Formula; Symmetry; System; Method; Remark; Result
Y5In2O2; Imma; (001) surface; DFT-r2SCAN; -; WF 3.17 eV
AgInSe3Zn; Cm; -; DFT-HSE06; -; calculated energy gap 0.95 eV
Ca3Mg5O24Si8; P1; -; DFT-r2SCAN; -; "G 69 GPa; Young's modulus 171 GPa"
GaIn3Rh4; P4/mmm; (110) facet; DFT-r2SCAN; -; WF 4.59 eV
AlIn2Ti5; I4/mcm; -; r²SCAN+rVV10; -; "largest local moment 0.84 μB; net magnetization 0.00 T; spin polarization ratio at the Fermi energy (absolute value) 0.00 %; energy by which FM order is favored over the best competing order -11 meV per magnetic atom"
chalcopyrite LiInTe2; I-42d; -; the study of doping limits (r²SCAN+rVV10, against HSE06's band edges); -; n-type Fermi-level limit below E_C 0.47 eV
tetragonal dimagnesium titanate; -; -; DFT-HSE06; -; "high-frequency relative permittivity 3.57; frequency of the softest optical mode at the Brillouin-zone center 130 cm⁻¹; wavenumber of the highest vibrational mode at the Brillouin zone center with TO–LO splitting 797 cm⁻¹"
As2Br2Rb5; C2/m; -; DFT-HSE06; -; calculated energy gap 0.00 eV
La2SnO; I-42d; -; DFT-HSE06; without spin-orbit coupling; calculated energy gap 0.08 eV
Mn3Ta; P3m1; -; DFT-PBEsol; -; bulk modulus B_0 261 GPa
InMg2N4P; Pc; -; DFT-r2SCAN; -; magnetic moment per atom 0.00 Bohr magnetons per atom
NbCoB3; Cmcm; -; DFT-r2SCAN; -; magnetic moment per atom 0.00 Bohr magnetons per atom
AlGeP; P3m1; -; DFT-r2SCAN; -; E_f -0.43 eV per atom
Gd3O36Ta12Y; Cm; (010) facet; DFT-r2SCAN; -; E_surf 1.22 J/m^2
iron orthovanadate-I; -; -; r²SCAN+U; -; magnetic moment per atom 0.00 Bohr magnetons per atom
LaCo2; P6/mmm; -; DFT-r2SCAN; -; "largest local moment 1.71 μB; net magnetization 0.00 T; spin polarization ratio at the Fermi energy (absolute value) 0.00 %; energy by which FM order is favored over the best competing order -58 meV per magnetic atom"
NaSr2IrO6; P21/c; -; DFT-r2SCAN; -; "mass density 6.02 g cm⁻³; energy relative to competing phases -13 meV per atom; E_coh per atom 4.84 eV per atom"
HfGeS3; Pnma; -; r²SCAN+rVV10; -; E_f -1.20 eV per atom
PbSb4Te7; P-3m1; (10-12) facet; r²SCAN+rVV10; -; E_surf 0.43 J/m^2
Al7Zn5; P-3m1; -; DFT-r2SCAN; -; "rms electron velocity at the Fermi level 12.09 10⁵ m/s; plasma frequency ω_p along a 9.02 eV; plasma frequency along the b axis 9.02 eV; unscreened plasma frequency along c 8.05 eV"
AsInSe; Pnma; -; DFT-HSE06; -; "calculated E_g (direct) 1.34 eV; calculated fundamental gap including spin–orbit effects 1.32 eV"
CuGa8Sc2; P4/mmm; interstitial C (C_i); DFT-r2SCAN; -; "binding energy of a single interstitial C atom -1.96 eV; excess volume of the cell with one added C atom over the pristine cell 12.9 Å^3; C-induced change in net cell magnetic moment (one atom added) 0.00 μB"
Bi3NSr5; I4/mcm; -; GLLB-SC; -; calculated ΔE_g (smallest vertical gap minus band gap, GLLB-SC) 0.00 eV
BiS2Sc; P2_1/m; (100) facet; r²SCAN+rVV10; -; WF 4.50 eV
FeSi-type ruthenium monosilicide; -; -; G0W0 with the Wannier-Mott model (from r²SCAN); -; lowest direct excitonic transition energy from G₀W₀ and the Bethe–Salpeter equation 0.55 eV
Hf3N2Ta; P2_1/m; -; DFT-r2SCAN; -; "mass density 14.01 g cm⁻³; energy relative to competing phases 71 meV per atom; E_coh per atom 7.37 eV per atom; total DOS at the Fermi energy 0.42 per eV per atom"
Cd3ClF5; P2/m; -; r²SCAN+rVV10; -; V/N 14.6 Å3/atom
NbSeTe; R3m; -; r²SCAN+D4; the magnetic order is undecided; magnetic moment per atom 0.28 Bohr magnetons per atom
In2OTi6; C2/m; (001) facet; DFT-r2SCAN; -; E_surf 1.57 J/m^2
Mg2HgS3; Cmc21; -; r²SCAN+rVV10; -; E_f -1.17 eV per atom
pyrochlore Lu2O7V2; -; -; r²SCAN+U; -; mass density 7.71 g cm⁻³
CaNiSi2O6; C2/c; (010) surface; r²SCAN+U+rVV10; about 0.9 eV more on a face of like energy; "electron affinity (semilocal DFT) 2.37 eV; semilocal ionisation potential IP = E_vac − E_V 7.12 eV"